{"formula": "ZrTe2", "sg": "P-3m1, No. 164", "xc": "r2SCAN meta-GGA", "transport spin polarization (negative if minority spins dominate) [%]": 0.00, "lowest plasma frequency ωp along any direction [eV]": 1.53, "maximum plasma frequency over all directions [eV]": 2.64, "ρλ figure of merit [10⁻¹⁶ Ω m²]": 47.8, "ρλ figure of merit along the optimum axis [10⁻¹⁶ Ω m²]": 38.2, "ρλ along the worst axis [10⁻¹⁶ Ω m²]": 96.3}